Simulation summary

A defect pair of antisite Si on the C sublattice and O at an interstitial site (Si_{C}–O_{i}) in 4H-SiC (space group P63mc) (4H polytype, charge +1, spin 1/2, on the quasi-cubic site of C, about C1 symmetry, nucleus: Si with 3 C at 1.85 to 1.90 Å, 1 O at 1.96 Å and 1 Si at 2.28 Å, 2.28 Å from the atom with the most spin) was studied in PBEsol on HSE06 geometries (remark: this charge is never the stable one; the isotropic part lacks core polarization), where its isotropic ²⁹Si hyperfine coupling a equals -49.7 MHz and its axial ²⁹Si hyperfine coupling b (A∥ = a + 2b) equals -22.1 MHz.